Na2Te2O7 (space group Imma) / SevenNet-0 (machine-learned potential) / volume 13 Å³ per atom
Mg₂Cr₂Fe₄B₇C (space group Fmmm), small pair separation / r²SCAN (remark: doubtful: it includes the strain energy of another functional's geometry) / interaction energy of the pair (negative for attraction) 0.870 eV